Simulation summary

With r2SCAN+rVV10, we obtain for Fm-3m Al(100) on Pm-3m ScF3(100) a minimum interfacial distance of 1.78 angstrom and an interface dipole barrier of -0.275 eV. Calculations on Fm-3m Cu(111) on R-3c Al2O3(01-12), fit 3 with r2SCAN+rVV10 yield a minimum interfacial distance of 2.04 angstrom and an interface dipole barrier of 0.819 eV. With r2SCAN+rVV10, we obtain for a tetragonal ZnF2 (101)/trigonal SiO2 (10-10) junction a minimum interfacial distance of 1.63 angstrom. With r2SCAN+rVV10, we obtain for Fd-3m YPt2(110) on Fm-3m Li3Sb(110), fit 3 a minimum interfacial distance of 2.52 angstrom and an interface dipole barrier of 0.247 eV. Calculations on a cubic ZrRu (100)/cubic BaS (100) junction with r2SCAN+rVV10 yield a minimum interfacial distance of 2.57 angstrom and an interface dipole barrier of 1.82 eV. With r2SCAN+rVV10, we obtain for P63/mmc Cd(10-10) on Pnma SrHfO3(010) a minimum interfacial distance of 2.35 angstrom and an interface dipole barrier of 1.18 eV. With r2SCAN+rVV10, we obtain for a cubic TmAu (110)/cubic BaSnO3 (110) junction a minimum interfacial distance of 2.03 angstrom and an interface dipole barrier of -0.940 eV. With r2SCAN+rVV10, we obtain for a cubic YSb (100)/cubic SrS (100) junction a minimum interfacial distance of 2.95 angstrom and an interface dipole barrier of 1.79 eV.